Simulation summary

Formula  Symmetry  Case  Method  Remark  E_vac − EF [eV]
Sn3NbS8  -  isolated sheet  vdW-DF-cx  -  5.8
Mo3Ta4(0001) surface  R-3m, no. 166  slab thickness = 19.6 Å  optB88-vdW  -  4.0
InAu5Pd6(001) surface  Immm, no. 71  slab thickness = 6.2 Å  DFT (r2SCAN)  doubtful: the k-mesh, or the interpolation on it, may be too coarse  5.1
Pd4LaCaGe2(11-20) surface  P-6m2, no. 187  slab thickness = 8.7 Å  DFT (r2SCAN)  -  3.9
AlCuMg2  -  thin film exposing the (0001) face, approximately 13 Å thick, indexed in the unit cell of the ordered structure  HLE17  -  3.3
Ni2Zr2Sc(100) surface  P4/mbm, no. 127  slab thickness = 3.6 Å  DFT (r2SCAN)  -  3.4
NiTiSc(10-10) surface  P-62m, no. 189  slab thickness = 3.6 Å  hybrid DFT (HSE06)  doubtful  2.9
CuAg4(001) surface  Cmcm, no. 63  slab thickness = 8.0 Å  DFT (r2SCAN)  -  4.1
Pt2CoO6  -  thin film exposing the (10-10) face, thickness t ≈ 13 Å (ordered-cell indices), S substitution at the outermost O sites  HSE03  doubtful: this k-mesh is coarse for a metal  6.1
La3As2S(10-10) surface  P-3m1, no. 164  slab thickness = 11.1 Å  hybrid DFT (HSE06)  -  3.4
InAu2Gd(110) surface  Fm-3m, no. 225  slab thickness = 4.9 Å  MS-PBEl  -  3.7
Cu4As(101) surface  I4/m, no. 87  slab thickness = 9.3 Å  rev-vdW-DF2  -  4.5
Rh2Ir  -  thin film exposing the (001) face, around 11 angstroms thick, outermost iridium swapped out for nickel  DFT (r2SCAN)  -  5.0
trinickel aluminide (Ni3Al)  Pmmn, no. 59  (001) surface, slab thickness = 12.8 Å  hybrid DFT (HSE06)  -  4.8
Hf2ZnIn  -  (110) film, about 8 Å thick, with Ga for the outermost In  DFT (PBEsol)  -  3.8
MgZn2-type Ag2K(10-10) surface  -  slab thickness = 5.0 Å  DFT-LDA  -  2.3
Pt2FeW(110) surface  P4/mmm, no. 123  slab thickness = 7.7 Å  DFT (PBEsol)  -  5.0
Co2Fe(110) surface  C2/m, no. 12  slab thickness = 3.4 Å  DFT (r2SCAN)  -  4.1
NiBaSi(101) surface  P4/nmm, no. 129  slab thickness = 11.1 Å  DFT (r2SCAN)  -  3.1
AlMo2C(11-20) surface  R3m, no. 160  slab thickness = 6.0 Å  DFT (r2SCAN)  -  3.9
NiYMg2(110) surface  Cmcm, no. 63  slab thickness = 11.1 Å  DFT (PBEsol)  -  3.6
AlIn2Sb3(010) surface  Cmc2_1, no. 36  slab thickness = 9.1 Å  DFT (r2SCAN)  -  4.4
Mo5NbTa4(110) surface  P4/mmm, no. 123  slab thickness = 6.8 Å  HSEsol  -  4.8
CrV2MoN4  P3m1  (11-20) surface, 6.8 Å film  HISS  doubtful: this k-mesh is coarse for a metal  4.3